Calculated properties

| Compound | Symmetry | System | Theory | Remark | Result |
|---|---|---|---|---|---|
| Ag4GeSb3Te8 | R-3m | - | r²SCAN | - | DOS near E_F (about ±0.4 eV) 0.264 states/eV per atom |
| 2H-SnS2 | P-3m1 | Au substituting for Sn, 1 in 9 | OFR2 | doubtful: it includes the strain energy of another functional's geometry | substitution energy 2.05 eV |
| Au2SrSiSe4 (100) | #23 | 13.1 Å film | GGA-PBEsol | - | surface energy 0.45 J/m2 |
| Cr2NbSe6 | #12 | 2D sheet, 2 layers | PBEsol+DMFT | - | largest screened d-shell local moment in the paramagnetic phase 2.903 μ_B; largest instantaneous d-shell magnetic moment 3.201 μ_B |
| Pd7Cu | Fm-3m | - | MS-B86bl | - | DOS near E_F (about ±0.4 eV) 1.346 states/eV per atom |
| CuLaS2 (100) | #62 | 7.2 Å film | GGA-PBEsol | - | surface energy 0.52 J/m2 |
| Cd4SeS3 | #38 | - | r²SCAN | - | ΔH_f -0.78 eV per atom |
| Pb4S3Se (010) | #11 | 8.4 Å film | HISS+SOC | doubtful: it includes the strain energy of another functional's geometry | surface energy 0.15 J/m2 |